DFT results

We ran r2SCAN ΔSCF on r2SCAN+rVV10 geometries on a surface Al atom (bonded to 5 O; 3.2 Å below the surface's top heavy atom; one of 3 alike) of non-crystalline Al2O3 carrying 7.2 OH per nm² of surface (remark: one small patch, and a learned potential made the glass; the surface is metastable, as it has a lower form) and found that its Al 2p3/2 relative binding energy (substrate line set to zero) is 0.64 eV, its initial-state contribution to the Al 2p3/2 core-level shift relative to the substrate peak is 0.46 eV and its Al 2p3/2 core-level shift from the substrate line (final-state part only) is 0.18 eV.